When nickel at the ruthenium position (Ni_Ru) (next to 8 Ru and 4 Ti) in Ru6TaTi (P4/mmm) (site fraction 1/24) is calculated with r²SCAN, the DOS within ~0.4 eV of EF is 1.077 states/eV per atom.

We ran GGA-PBEsol on α-MoB2 (P6/mmm) and found that its DOS within ~0.4 eV of EF is 0.480 states/eV per atom.

When PtSr3 (P6322) is calculated with r2SCAN+rVV10 (remark: doubtful: the average over energy may be far from the value at the Fermi level itself, and can even change the other way), the DOS within ~0.4 eV of EF is 0.622 states/eV per atom.

When BaTiPN (P4/nmm) is calculated with GGA-PBEsol, the DOS within ~0.4 eV of EF is 0.189 states/eV per atom and the energy of mixing ΔE_mix (reference states: BaTiN2 and BaTiP2, both in space group P4/nmm) is 119.9 meV per atom.

When a neutral copper-on-lanthanum antisite defect (Cu_La) in Al4CuIr3La2 (C222) (30-site supercell) is calculated with HISS, the DOS within ~0.4 eV of EF is 0.460 states/eV per atom.

When SnInLa2Ca2Ge4 (P2/m) is calculated with GGA-PBEsol, the DOS within ~0.4 eV of EF is 0.392 states/eV per atom and the energy of mixing ΔE_mix (reference states: La4InSnGe4 and Ca4InSnGe4, both in space group P4/m) is -15.75 meV per atom.

When a neutral silver-on-yttrium antisite defect (Ag_Y) in Ag5Y (F-43m) (24-site supercell) is calculated with LDA, the DOS within ~0.4 eV of EF is 0.441 states/eV per atom.

When a neutral palladium monovacancy (V_Pd) (site 2 of 3) in Pd4CaSr2Sb3 (P-4m2) (30-site supercell) is calculated with r²SCAN, the DOS within ~0.4 eV of EF is 0.425 states/eV per atom.